DFT results

## neutral Ge atom interacting with a neutral Hg atom in vacuum, energies in the center-of-mass system, collision at zero impact parameter, lowest state found
scalar-relativistic LDA results
remark: not checked against measurements
distance of closest approach (at 1000 eV): 0.682 Å
distance of closest approach (at 3000 eV): 0.503 Å

## neutral H atom interacting with a neutral Pt atom in vacuum, energies in the center-of-mass system, collision at zero impact parameter, lowest state found
scalar-relativistic ωB97M-V results
remark: not checked against measurements
distance of closest approach (at 300 eV): 0.3744 Å
distance of closest approach (at 1000 eV): 0.2251 Å
distance of closest approach (at 3000 eV): 0.1313 Å

## neutral Ca atom interacting with a neutral V atom in vacuum, energies in the center-of-mass system, collision at zero impact parameter, lowest state found
scalar-relativistic ωB97M-V results
remark: not checked against measurements
distance of closest approach (at 1000 eV): 0.4854 Å
distance of closest approach (at 3000 eV): 0.3242 Å

## neutral He atom interacting with a neutral Si atom in vacuum, energies in the center-of-mass system, collision at zero impact parameter, lowest state found
scalar-relativistic ωB97M-V results
remark: not checked against measurements
distance of closest approach (at 1 eV): 1.550 Å
distance of closest approach (at 3 eV): 1.248 Å
distance of closest approach (at 10 eV): 0.975 Å
distance of closest approach (at 30 eV): 0.754 Å
distance of closest approach (at 100 eV): 0.522 Å
distance of closest approach (at 300 eV): 0.3162 Å

## an isolated pair of neutral C and Ni atoms, lowest electronic state found, head-on collision, by centre-of-mass energy
scalar-relativistic CCSD(T) results
remark: not checked against measurements
distance of closest approach (at 1000 eV): 0.3419 Å
distance of closest approach (at 3000 eV): 0.2119 Å

## neutral Cu atom interacting with a neutral La atom in vacuum, energies in the center-of-mass system, collision at zero impact parameter, lowest state found
scalar-relativistic Hartree-Fock results
remark: not checked against measurements
distance of closest approach (at 3 eV): 2.021 Å
distance of closest approach (at 10 eV): 1.658 Å
distance of closest approach (at 30 eV): 1.381 Å
distance of closest approach (at 100 eV): 1.099 Å
distance of closest approach (at 300 eV): 0.873 Å
distance of closest approach (at 1000 eV): 0.643 Å

## neutral S atom interacting with a neutral Sb atom in vacuum, energies in the center-of-mass system, collision at zero impact parameter, lowest state found
scalar-relativistic PBE0 results
remark: not checked against measurements
distance of closest approach (at 1000 eV): 0.576 Å
distance of closest approach (at 3000 eV): 0.388 Å

## an isolated pair of neutral Sc and Lu atoms, lowest electronic state found, head-on collision, by centre-of-mass energy
scalar-relativistic PBE0 results
remark: not checked against measurements
distance of closest approach (at 1 eV): 2.053 Å
distance of closest approach (at 3 eV): 1.859 Å
distance of closest approach (at 10 eV): 1.606 Å
distance of closest approach (at 30 eV): 1.345 Å
distance of closest approach (at 100 eV): 1.064 Å
distance of closest approach (at 300 eV): 0.833 Å

## neutral Be atom interacting with a neutral Ag atom in vacuum, energies in the center-of-mass system, collision at zero impact parameter, lowest state found
scalar-relativistic PBE0 results
remark: not checked against measurements
distance of closest approach (at 1000 eV): 0.3603 Å
distance of closest approach (at 3000 eV): 0.2233 Å

## neutral Li atom interacting with a neutral Cs atom in vacuum, energies in the center-of-mass system, collision at zero impact parameter, lowest state found
scalar-relativistic CCSD(T) results
remark: not checked against measurements
distance of closest approach (at 10 eV): 1.486 Å
distance of closest approach (at 30 eV): 1.147 Å
distance of closest approach (at 100 eV): 0.802 Å
distance of closest approach (at 300 eV): 0.559 Å
distance of closest approach (at 1000 eV): 0.3448 Å
distance of closest approach (at 3000 eV): 0.2095 Å

## neutral Ga atom interacting with a neutral Ba atom in vacuum, energies in the center-of-mass system, collision at zero impact parameter, lowest state found
scalar-relativistic PBE0 results
remark: not checked against measurements
distance of closest approach (at 1000 eV): 0.659 Å
distance of closest approach (at 3000 eV): 0.4671 Å

## an isolated pair of neutral Mg and Mo atoms, lowest electronic state found, head-on collision, by centre-of-mass energy
scalar-relativistic LDA results
remark: not checked against measurements
distance of closest approach (at 1 eV): 2.111 Å
distance of closest approach (at 3 eV): 1.889 Å
distance of closest approach (at 10 eV): 1.567 Å
distance of closest approach (at 30 eV): 1.276 Å
distance of closest approach (at 100 eV): 0.985 Å
distance of closest approach (at 300 eV): 0.721 Å

## neutral Cl atom interacting with a neutral Tl atom in vacuum, energies in the center-of-mass system, collision at zero impact parameter, lowest state found
scalar-relativistic r2SCAN results
remark: not checked against measurements
distance of closest approach (at 300 eV): 0.858 Å
distance of closest approach (at 1000 eV): 0.620 Å
distance of closest approach (at 3000 eV): 0.4332 Å

## neutral Ba atom interacting with a neutral Pb atom in vacuum, energies in the center-of-mass system, collision at zero impact parameter, lowest state found
scalar-relativistic CCSD(T) results
remark: not checked against measurements; less sure, as one determinant describes the pair poorly
distance of closest approach (at 1000 eV): 0.796 Å

## neutral Mg atom interacting with a neutral In atom in vacuum, energies in the center-of-mass system, collision at zero impact parameter, lowest state found
scalar-relativistic LDA results
remark: not checked against measurements
distance of closest approach (at 1 eV): 2.131 Å
distance of closest approach (at 3 eV): 1.922 Å
distance of closest approach (at 10 eV): 1.595 Å
distance of closest approach (at 30 eV): 1.288 Å
distance of closest approach (at 100 eV): 1.003 Å
distance of closest approach (at 300 eV): 0.761 Å

## an isolated pair of neutral Sn and La atoms, lowest electronic state found, head-on collision, by centre-of-mass energy
scalar-relativistic Hartree-Fock results
remark: not checked against measurements
distance of closest approach (at 1000 eV): 0.744 Å
distance of closest approach (at 3000 eV): 0.535 Å

## neutral Mg atom interacting with a neutral Rh atom in vacuum, energies in the center-of-mass system, collision at zero impact parameter, lowest state found
scalar-relativistic Hartree-Fock results
remark: not checked against measurements
distance of closest approach (at 1 eV): 2.143 Å
distance of closest approach (at 3 eV): 1.842 Å
distance of closest approach (at 10 eV): 1.537 Å
distance of closest approach (at 30 eV): 1.261 Å
distance of closest approach (at 100 eV): 0.984 Å
distance of closest approach (at 300 eV): 0.737 Å

## neutral N atom interacting with a neutral Cd atom in vacuum, energies in the center-of-mass system, collision at zero impact parameter, lowest state found
scalar-relativistic MP2 results
remark: not checked against measurements
distance of closest approach (at 1000 eV): 0.4407 Å
distance of closest approach (at 3000 eV): 0.2834 Å

## neutral V atom interacting with a neutral In atom in vacuum, energies in the center-of-mass system, collision at zero impact parameter, lowest state found
scalar-relativistic CCSD(T) results
remark: not checked against measurements
distance of closest approach (at 1 eV): 2.089 Å
distance of closest approach (at 3 eV): 1.930 Å
distance of closest approach (at 30 eV): 1.404 Å
distance of closest approach (at 100 eV): 1.102 Å
distance of closest approach (at 300 eV): 0.837 Å
distance of closest approach (at 1000 eV): 0.606 Å

## neutral Si atom interacting with a neutral Cs atom in vacuum, energies in the center-of-mass system, collision at zero impact parameter, lowest state found
scalar-relativistic ωB97M-V results
remark: not checked against measurements
distance of closest approach (at 1 eV): 2.241 Å
distance of closest approach (at 3 eV): 2.033 Å
distance of closest approach (at 10 eV): 1.741 Å
distance of closest approach (at 30 eV): 1.454 Å
distance of closest approach (at 100 eV): 1.119 Å
distance of closest approach (at 300 eV): 0.819 Å

## neutral Be atom interacting with a neutral Ba atom in vacuum, energies in the center-of-mass system, collision at zero impact parameter, lowest state found
scalar-relativistic PBE0 results
remark: not checked against measurements
distance of closest approach (at 1000 eV): 0.3844 Å
distance of closest approach (at 3000 eV): 0.2386 Å

## neutral V atom interacting with a neutral Os atom in vacuum, energies in the center-of-mass system, collision at zero impact parameter, lowest state found
scalar-relativistic MP2 results
remark: not checked against measurements
distance of closest approach (at 300 eV): 0.839 Å
distance of closest approach (at 1000 eV): 0.632 Å
distance of closest approach (at 3000 eV): 0.4541 Å

## an isolated pair of neutral Mg and Ir atoms, lowest electronic state found, head-on collision, by centre-of-mass energy
scalar-relativistic Hartree-Fock results
remark: not checked against measurements; lacks spin-orbit coupling, which matters here
distance of closest approach (at 1 eV): 2.071 Å
distance of closest approach (at 3 eV): 1.885 Å
distance of closest approach (at 10 eV): 1.591 Å
distance of closest approach (at 30 eV): 1.304 Å
distance of closest approach (at 100 eV): 1.021 Å

## neutral O atom interacting with a neutral La atom in vacuum, energies in the center-of-mass system, collision at zero impact parameter, lowest state found
scalar-relativistic PBE0 results
remark: not checked against measurements
distance of closest approach (at 1000 eV): 0.4753 Å

## neutral Y atom interacting with a neutral Ba atom in vacuum, energies in the center-of-mass system, collision at zero impact parameter, lowest state found
scalar-relativistic ωB97M-V results
remark: not checked against measurements
distance of closest approach (at 1000 eV): 0.707 Å
distance of closest approach (at 3000 eV): 0.503 Å

## neutral Sc atom interacting with a neutral Sn atom in vacuum, energies in the center-of-mass system, collision at zero impact parameter, lowest state found
scalar-relativistic ωB97M-V results
remark: not checked against measurements
distance of closest approach (at 1000 eV): 0.605 Å
distance of closest approach (at 3000 eV): 0.4155 Å

## an isolated pair of neutral Ba and W atoms, lowest electronic state found, head-on collision, by centre-of-mass energy
scalar-relativistic PBE0 results
remark: not checked against measurements
distance of closest approach (at 300 eV): 1.012 Å
distance of closest approach (at 1000 eV): 0.758 Å
distance of closest approach (at 3000 eV): 0.559 Å

## neutral H atom interacting with a neutral Ta atom in vacuum, energies in the center-of-mass system, collision at zero impact parameter, lowest state found
scalar-relativistic LDA results
remark: not checked against measurements; lacks spin-orbit coupling, which matters here
distance of closest approach (at 1 eV): 1.192 Å
distance of closest approach (at 3 eV): 1.115 Å
distance of closest approach (at 10 eV): 0.956 Å
distance of closest approach (at 30 eV): 0.759 Å
distance of closest approach (at 100 eV): 0.541 Å

## neutral He atom interacting with a neutral Ba atom in vacuum, energies in the center-of-mass system, collision at zero impact parameter, lowest state found
scalar-relativistic LDA results
remark: not checked against measurements
distance of closest approach (at 1000 eV): 0.2948 Å
distance of closest approach (at 3000 eV): 0.1713 Å

## neutral B atom interacting with a neutral Au atom in vacuum, energies in the center-of-mass system, collision at zero impact parameter, lowest state found
scalar-relativistic CCSD(T) results
remark: not checked against measurements
distance of closest approach (at 1000 eV): 0.427 Å
distance of closest approach (at 3000 eV): 0.2795 Å

## an isolated pair of neutral Cl and Fe atoms, lowest electronic state found, head-on collision, by centre-of-mass energy
scalar-relativistic ωB97M-V results
remark: not checked against measurements
distance of closest approach (at 1000 eV): 0.4752 Å
distance of closest approach (at 3000 eV): 0.3184 Å

## an isolated pair of neutral Zn and Ba atoms, lowest electronic state found, head-on collision, by centre-of-mass energy
scalar-relativistic Hartree-Fock results
remark: not checked against measurements
distance of closest approach (at 1000 eV): 0.652 Å
distance of closest approach (at 3000 eV): 0.4636 Å